DFT results

## vitreous SiO2, one HF molecule, at one cell's bottleneck, in a ring of 9 Si and 9 O atoms, centred 2.34 Å from the nearest atom of the undisturbed glass, closest contact H to O 1.68 Å, at the transition state
r2SCAN+rVV10 results
remark: a learned potential made the glass
Bader charge of the molecule: -0.05 e
bond length in the molecule: 0.947 Å
largest displacement of an atom of the glass: 0.39 Å
strain energy of the glass: 0.18 eV